Calculated properties

Formula, Space group, Functional, Result
Fe13Ir3, P4/mmm, r2SCAN meta-GGA, lattice constant a 5.849 Å; lattice parameter c 5.826 Å; mass per unit volume 10.85 g/cm^3; mean distance to the closest neighbouring atom 2.515 Å; mean Ir–neighbor distance (8 nearest neighbors) 2.539 Å
BaPdRhGe2, "I-4m2, tetragonal", r2SCAN meta-GGA, lattice constant a 4.162 Å; lattice parameter c 12.72 Å
TaMnPt2, "I4/mmm, tetragonal", DFT (PBEsol), lattice constant a 3.860 Å; lattice parameter c 7.894 Å; mass per unit volume 17.68 g/cm^3; mean distance to the closest neighbouring atom 2.729 Å; minimum distance between any two atoms 2.729 Å
MgSnGe2O6, R3, r2SCAN meta-GGA, lattice constant a 5.031 Å; lattice parameter c 19.52 Å